According to r2SCAN+rVV10, the reaction [C6H13S]* + Mo(CO)6 → [C6H13S]Mo(CO)5* + CO at a full inhibitor layer of hexanethiol (bound by HexSH → C6H13S* + ½ H2; 5.6 per nm²) on bare TiN(100) (1.78 nm² cell) (remark: not checked against measurements; from a constrained structure, not a true saddle) has a transition-state energy (relative to the separated reactants) of 5.56 eV.
According to optB88-vdW//r2SCAN+rVV10, the reaction MoCl5 → MoCl4* + Cl* at a full inhibitor layer of phenol (bound by phenol → C6H5O* + ½ H2; 2.7 per nm²) on clean W(110) surface (surface cell area 1.48 nm²) (remark: not checked against measurements; a higher saddle may lie on the way; the inhibitors move aside, over an unknown barrier) has a transition-state energy (relative to the separated reactants) of -0.35 eV, an activation barrier (from the adsorbed state) of 1.55 eV and a shift of the transition-state energy by the inhibitor (inhibited less uninhibited surface, each at its best site) of 5.65 eV.
At the optB88-vdW//r2SCAN+rVV10 level, the reaction Hf(NMe2)4 → HfC8H24N4(H)* (in which the surface's O-H bond parts, with what it took from the surface in brackets; Hf(NMe2)4 = tetrakis(dimethylamido)hafnium) at a full inhibitor layer of p-toluidine (bound by toluidine + OH* → C7H8N* + H2O; 4.2 per nm²) on amorphous HfO2 surface with an OH density of 6.7 nm⁻² (surface cell area 1.19 nm²) (remark: not checked against measurements; a higher saddle may lie on the way; one patch of a glass that a learned potential made) shows a transition-state energy (relative to the separated reactants) of 2.14 eV and an activation barrier (from the adsorbed state) of 3.06 eV.
At the optB88-vdW//r2SCAN+rVV10 level, the reaction [C8H17O3P]H* + RuO4 → [C8H17O3P]ORuO2(OH)* at a full inhibitor layer of octylphosphonic acid (bound by OctPO3H2 → PC8H18O3* + ½ H2; 5.7 per nm²) on clean Ru(0001) surface (surface cell area 1.57 nm²) (remark: not checked against measurements) shows a transition-state energy (relative to the separated reactants) of 0.47 eV, an activation barrier (from the adsorbed state) of 1.43 eV and a reaction energy (from the separated reactants to the adsorbed products) of -1.22 eV.
According to optB88-vdW//r2SCAN+rVV10, the reaction [C4H10Si]H* + Ru(EtCp)2 → [C4H10Si]Ru(EtCp)* + EtCpH (Ru(EtCp)2 = bis(ethylcyclopentadienyl)ruthenium) at a full inhibitor layer of butylsilane (bound by SiH3(nBu) → SiC4H11* + ½ H2; 6.1 per nm²) on clean Cu(111) surface (surface cell area 1.48 nm²) (remark: not checked against measurements; from a constrained structure, not a true saddle) has a transition-state energy (relative to the separated reactants) of 9.71 eV and an activation barrier (from the adsorbed state) of 10.40 eV.
At the optB88-vdW//r2SCAN+rVV10 level, the reaction O-H* + Mn(EtCp)2 → O-Mn(EtCp)* + EtCpH (Mn(EtCp)2 = bis(ethylcyclopentadienyl)manganese) on amorphous SiO2 with 4.1 OH per nm² (1.45 nm² cell) (remark: r2SCAN+rVV10 missed its lab check on barriers; one patch of a glass that a learned potential made; the gas's spin state is unsure; the slab has a lower form) shows a transition-state energy (relative to the separated reactants) of -1.06 eV.